{"formula": "m-hafnium dioxide", "case": "Zr at the Hf position next to W at the Hf position, charge +1, spin 1/2, about C1 symmetry, nucleus: Hf with 7 O at 2.04 to 2.28 Å, 3.41 Å from the atom with the most spin", "xc": "r2SCAN on HSE06 geometries", "net spin within the atom's Voronoi cell [electrons]": 0.008}